With PBEsol, we obtain for rutile TiO2–GeO2 with (001) superlattice ordering (repeating sequence of 2 then 2 cation planes, unstressed cell) (remark: not checked against measurements) a reaction energy for formation from 0.5 TiO2 (rutile) + 0.5 GeO2 (rutile) of 123.2 meV per formula unit.